First-principles data

cubic TiMnIrSn (space group F4̄3m, no. 216) by HSE06 → heat of formation -0.27 eV atom⁻¹
hexagonal Y₂Cu₂GeSn (space group P6̄m2, no. 187) by r2SCAN → heat of formation -0.69 eV atom⁻¹
orthorhombic Zr₃CuAu₅Al₃ (space group Imm2, no. 44) by r2SCAN+rVV10 → heat of formation -0.55 eV atom⁻¹
3R-ZnIn₂S₄ by rVV10 → heat of formation -0.69 eV atom⁻¹
Co2AgSn4 (space group R-3m) by LDA → heat of formation -0.13 eV atom⁻¹
tetragonal Rb₂CaF₄ (space group I4/mmm, no. 139) by r2SCAN+D3(BJ) → heat of formation -3.51 eV atom⁻¹
SnCSi (space group P3m1) by PBEsol → heat of formation 0.65 eV atom⁻¹
hexagonal AgZr₄InC₂ (space group P6̄m2, no. 187) by r2SCAN → heat of formation -0.70 eV atom⁻¹
Ga5AlP4As2 (space group Pmm2) by r2SCAN → heat of formation -0.53 eV atom⁻¹
orthorhombic WMo₂Pt (space group Ama2, no. 40) by r2SCAN → heat of formation -0.07 eV atom⁻¹
orthorhombic La₃BiAs₂ (space group Immm, no. 71) by MS1 → heat of formation -1.45 eV atom⁻¹
rhombohedral Ru₂CoCu (space group R3̄m, no. 166) by r2SCAN → heat of formation 0.25 eV atom⁻¹